First-principles data

tetragonal LiZnGe [#129], wavelength: 633, thickness: 10
functional: PBEsol
yellowness b*: -9
chroma C*: 20
share of sunlight that a flat surface absorbs: 40 %
share of daylight that a film 10 nm thick passes: 43 %
width of the hyperbolic range of photon energy: 0.00 eV